[transition-state theory on RPBE//r²SCAN+rVV10] α-quartz SiO2(10-10) with 7.6 vicinal silanols per nm², etch step (*O)2SiF2 + Cl2(g) → (*O)SiClF2 + *OCl (Cl2 breaking the Si-O back bond; once the site has reacted with 1 HF), 1.31 nm² cell (remark: r2SCAN+rVV10 missed its lab check on barriers; a lower path may exist): log10 of the reaction rate per free site in s⁻¹ from the gas phase at 1 Torr and 25 °C = -50.7, log10 of the reaction rate per free site in s⁻¹ from the gas phase at 1 Torr and 250 °C = -28.1, log10 of the reaction rate per free site in s⁻¹ from the gas phase at 1 Torr and 600 °C = -15.9